{"formula": "amorphous indium-gallium oxide (1:1 In:Ga)", "case": "Ga atom (bonded to 4 O at 1.82 to 1.89 Å), undefected host, quenched structure no. 7", "xc": "r²SCAN with semicore states", "remark": "such values missed their lab check; a learned potential made the glass", "⁷¹Ga QCC (C_Q) [MHz]": 13.6}
{"formula": "amorphous Ga2O3", "case": "Ga atom (bonded to 4 O; 2.39 Å from the defect) at interstitial H (charge -1; as a hydroxyl; nearest metals Ga at 2.4 Å, Ga at 2.4 Å, Ga at 2.6 Å, Ga at 2.6 Å and Ga at 2.6 Å)", "xc": "HSE06 on r²SCAN geometries", "remark": "such values missed their lab check; a learned potential made the glass; metals trap two of the electrons; includes a lasting rearrangement of the glass", "⁷¹Ga QCC (C_Q) [MHz]": -24.4}